CuNbOCl4 (C2) / HSE06 / calculated E_gap 1.8 eV
Tl2CaO2 (R-3m) / HSE06 / calculated E_gap 2.4 eV
Ba3SrSn3Si (Cm) / PBEsol / calculated E_gap 0.0 eV
AuClSe2 (Cmcm) / HSE06 / calculated E_gap 0.0 eV